DFT results

| Compound | Case | Functional | Remark | ⁶⁷Zn isotropic hyperfine parameter A_iso [MHz] | ⁶⁷Zn HFC tensor principal value of least magnitude [MHz] | Principal ⁶⁷Zn hyperfine coupling constant of intermediate magnitude [MHz] | ⁶⁷Zn hyperfine tensor eigenvalue of greatest magnitude [MHz] |
|---|---|---|---|---|---|---|---|
| amorphous In-Ga-Zn oxide (In:Ga:Zn = 1:3:2) | Zn atom (neighbours O at 1.88, 1.92 and 1.93 Å; nearest metal Zn at 2.80 Å; 2.32 Å from the defect) at an O vacancy with one H 4.2 Å away (charge 0; as H on metal; the missing O was bonded to 2 In and 1 Ga; the metals nearest to the vacant site are Ga at 1.9 Å, Zn at 1.9 Å, Zn at 2.3 Å, In at 3.1 Å and Ga at 3.8 Å) | r2SCAN | not checked against measurements; a learned potential made the glass; the isotropic part lacks core polarization; this form is never the stable one in HSE06 | 16.4 | 13.5 | 15.2 | 20.5 |